First-principles data

1. SrAl2S4 (I422): PBEsol arithmetic mean of the Voigt and Reuss shear moduli 24.98 GPa, Young's modulus (Voigt–Reuss–Hill average) 61.99 GPa, elastic modulus C$_{11}$ 61.50 GPa, elastic modulus C$_{12}$ 22.13 GPa, elastic modulus C$_{13}$ 19.93 GPa
2. Fr$_6$Se$_2$IBr (P-6m2, No. 187), ε$_{biax}$ = -2% in the (0001) plane: DD-r2SCANH theoretical lowest direct bandgap 3.470 eV
3. Cd$_2$HgSe$_3$ (P-4m2, No. 115): PBEsol (remark: doubtful: differences from other cells or methods may come from unequal k-meshes, smearings or other settings) direction-averaged lattice contribution to the thermal conductivity at 300 K 1.557 W m⁻¹ K⁻¹, lattice thermal conductivity κ$_⊥$ (normal to c) at 300 K 1.792 W m⁻¹ K⁻¹, phonon thermal conductivity along the c-axis at 300 K 1.086 W m⁻¹ K⁻¹, orientation-averaged phonon thermal conductivity at 300 K for isotopically pure material 1.567 W m⁻¹ K⁻¹
4. SrCa3N4H2 (P1): BEEF-vdW average DOS within approximately ±0.4 eV of the Fermi level 0.393 states/eV per atom, ΔE$_{mix}$ vs. C2/c Sr$_2$N$_2$H and C2/c Ca$_2$N$_2$H 5.252 meV/atom
5. MgSn2 (C2/m), on the lattice of InSn2: r2SCAN+D3(BJ)-ATM average DOS within approximately ±0.2 eV of the Fermi level 0.527 states/eV per atom, mean Fermi speed 10.15 10⁵ m/s
6. TaRuNi4 (F-43m): HISS theoretical band gap 0.00 eV
7. NiBi$_2$ (C2/m, No. 12): r²SCAN minimum distance from Bi to its nearest neighbors 2.717 Å, maximum first-shell Bi–neighbour separation r$_{max}$ 2.929 Å
8. CaPtSiGe$_2$ (I4mm, No. 107), ε$_{biax}$ = +1.2% in the (110) plane: PBEsol theoretical band gap 0.00 eV
9. tellurium disulfide (TeS$_2$) (C2, No. 5), under 4 GPa: HSE06 theoretical band gap 1.34 eV
10. Cd$_3$Hg$_2$SeTe$_4$ (I-4m2, No. 119): Stillinger-Weber (force field) elastic modulus C$_{44}$ 21.85 GPa, Voigt-Reuss-Hill Poisson ratio ν$_{VRH}$ 0.317, polycrystalline longitudinal sound velocity 3.191 km s⁻¹, aggregate shear-wave velocity V$_S$ 1.651 km s⁻¹, Debye temperature derived from elastic moduli 172.1 K
11. Nb$_{10}$CoRh (C2/m, No. 12), ε$_{biax}$ = +3% in the (100) plane: HSE06 average DOS within approximately ±0.4 eV of the Fermi level 0.731 states/eV per atom, energy relative to the unstrained structure 24.25 meV/atom, mean in-plane stress σ$_∥$ (positive = tensile) 7.171 GPa
12. Na2LiNbS4 (P-42m): HSE06 theoretical band gap 3.82 eV